Calculated properties

solid Hf2(C6H15NSi)2(NMe2)4 (C6H15NSi has SMILES CC(C)(C)[Si](C)(C)[N-2]), molecular crystal, SG P21/c, 2 f.u./primitive cell by rev-vdW-DF2 => lowest optical phonon frequency at Γ 22 1/cm